compound; space group; system; method; remark; calculated band gap [eV]; expt.
TlNbO4; Cmmm; -; HSE06; -; 2.72; -
MgHgF4; Cmmm; +1.6% biaxial strain in the (100) plane, other dimensions held; WC; -; 1.95; -
hcp aluminum; -; under 4.5 GPa pressure; LDA (VWN); -; 0.00; Al (phase not stated) at ambient pressure: band gap = 0 eV (a metal, no gap)
ScYAl2O6; R32; under 4.5 GPa pressure; r²SCAN; -; 4.65; -
SnPtS4; P2/m; -; GW (G₀W₀@PBE); -; 1.39; -
6H-GeC; P63mc; started as P63mc (form 1); HSE03; -; 2.70; -
germanium selenide; -; two-dimensional (2D) nanosheet, +3% equibiaxial in-plane strain; HSE06; -; 1.79; -
CaSnTi2O6; Pmm2; -; HSE06; -; 3.01; -
Hf4VN5; R-3m; -; rVV10; -; 0.00; -
calcite-type scandium borate; -; [0001], [1-100] shear strain component = +2.4%; HSEsol; -; 6.25; -
AlBN2; P3m1; under biaxial strain of -2.4% in the (0001) plane; LDA; -; 3.66; -
Al2PCl2Br; P2/m; +3% shear strain between [001] and [010]; HSEsol; doubtful: the cell may not be fully relaxed; 2.68; -
CuSn2Sb2; P-3m1; at 2 GPa; PBE; -; 0.00; -
Pb2GaSbO6; P4/mmm; -; HSE06@PBE; -; 1.86; -
HgZnTe2; P-4m2; -; PBEsol; -; 0.00; -
Cd2Sc2InGaO8; C2/m; -; HSEsol; -; 3.19; -
HfPt2SSe5; -; sheet, +2% uniaxial strain along a shortest lattice vector; r²SCAN; -; 1.03; -
niobium diselenide; -; two-dimensional (2D) nanosheet, +2% equibiaxial in-plane strain; PBE; -; 0.00; -
MgAgInSn; F-43m; -; revPBE+D3(BJ); -; 0.00; -
Sr3Zr2SnO9; P4/mmm; -; HSE06@PBE; -; 4.58; -
TaTiC2; R-3m; +1.2% uniaxial strain along [1-100]; PBE; -; 0.00; -
SiSn; P63mc; -; PBE; doubtful: the gap is so narrow that the bands may be crossed or inverted; 0.12; -
gallium nitride; -; -; optB88-vdW; -; 1.57; band gap = 3.4 eV (hexagonal)
ScCuOTe; Pmm2; +2% biaxial strain in the (001) plane; PBE; -; 0.00; -